Calculated properties

* AsC₂MgNb₄ (P6̄m2, #187): PET-OMAD-S (machine-learned potential) formation enthalpy -0.53 eV atom⁻¹
* C₂Cr₃ (Cmcm, #63): HSE formation enthalpy 0.55 eV atom⁻¹; vs experiment: C2Cr3 (orthorhombic, Pnma): formation enthalpy -87.8 kJ/mol (298 K)
* TaWV2S8 (Pmm2), spins ferromagnetic: rev-vdW-DF2 formation enthalpy -1.05 eV atom⁻¹
* Bi2LaAlO6 (R3): GGA-PBEsol formation enthalpy -2.19 eV atom⁻¹
* Au₂K₂Te₄Zr (C222, #21): r²SCAN formation enthalpy -0.79 eV atom⁻¹
* Ir3Co2 (Cmmm): HSE formation enthalpy -0.04 eV atom⁻¹
* In₃PtSn₂Sr₃ (P6̄2m, #189): HSE (remark: doubtful: it includes the strain energy of another functional's geometry) formation enthalpy -0.67 eV atom⁻¹
* Ge₃O₈Ru (Immm, #71): LDA (remark: doubtful: it includes the strain energy of another functional's geometry) formation enthalpy -1.83 eV atom⁻¹